Task: estimate the r²SCAN result for CuAl6Si2 (P-62m).
Answer: states at the Fermi level 0.34 per eV per atom

Task: estimate the r²SCAN result for the Fe-Ru-Ir compound Fe5RuIr6 (Immm).
Answer: states at the Fermi level 0.65 per eV per atom

Q: What does r²SCAN give for Y8CO4N3 (R-3m)?
A: The states at the Fermi level is 0.23 per eV per atom.

Q: What does r²SCAN give for the Hf-Ta-Mn compound HfTaMn4 (P-6m2)?
A: The states at the Fermi level is 0.50 per eV per atom.

Q: What does r²SCAN give for Mg4Zr (I4/mmm)?
A: The states at the Fermi level is 0.48 per eV per atom.

Q: What does r²SCAN give for the La-Ni-Al compound La3Ni3Al (Cmcm)?
A: The states at the Fermi level is 0.80 per eV per atom.

Task: estimate the r²SCAN result for the La-Zn compound La2Zn3 (Fdd2).
Answer: states at the Fermi level 0.98 per eV per atom

Task: estimate the r²SCAN result for Sc13Ga2 (P-1).
Answer: states at the Fermi level 0.98 per eV per atom

Q: What does r²SCAN give for the Nb-Fe-Ru compound Nb2Fe3Ru (R-3m)?
A: The states at the Fermi level is 0.76 per eV per atom.

Task: estimate the r²SCAN result for the tantalum gallium boride Ta3GaB2 (P63/mmc).
Answer: states at the Fermi level 0.26 per eV per atom

Task: estimate the r²SCAN result for the Hf-Pd-Ga compound Hf6PdGa2 (P-62m).
Answer: states at the Fermi level 0.73 per eV per atom

Task: estimate the r²SCAN result for Ca5Pd2Ag (I4/mcm).
Answer: states at the Fermi level 0.63 per eV per atom

Task: estimate the r²SCAN result for IrPtP (P21/c).
Answer: states at the Fermi level 0.27 per eV per atom

Q: What does r²SCAN give for the lanthanum chromium arsenide LaCrAs2 (R-3m)?
A: The states at the Fermi level is 0.049 per eV per atom.

Task: estimate the r²SCAN result for Ir4InSb12 (Im-3).
Answer: states at the Fermi level 0.35 per eV per atom

Task: estimate the r²SCAN+rVV10 result for the lanthanum titanium antimonide La3TiSb5 (P63/mcm).
Answer: states at the Fermi level 0.31 per eV per atom

Q: What does r²SCAN+rVV10 give for the barium tin nitride Ba3SnN (Pm-3m)?
A: The states at the Fermi level is 1.14 per eV per atom.

Task: estimate the r²SCAN+U+rVV10 result for NaMnSn2Cl8 (P2/m).
Answer: states at the Fermi level 0.28 per eV per atom

Q: What does r²SCAN give for LaIr2Zn3 (P6/mmm)?
A: The states at the Fermi level is 0.39 per eV per atom.

Task: estimate the r²SCAN+rVV10 result for Nb2NiSe4S2 (C2/m).
Answer: states at the Fermi level 0.16 per eV per atom

Task: estimate the r²SCAN result for the Sc-Ag-Zn compound Sc6AgZn5 (Cmmm).
Answer: states at the Fermi level 0.73 per eV per atom

Q: What does r²SCAN give for the magnesium palladium phosphide MgPdP (P21/m)?
A: The states at the Fermi level is 0.42 per eV per atom.

Q: What does r²SCAN+rVV10 give for PtAsSe4 (C2/m)?
A: The states at the Fermi level is 0.43 per eV per atom.

Q: What does r²SCAN give for Nb6Mo2Ga (P-3m1)?
A: The states at the Fermi level is 0.59 per eV per atom.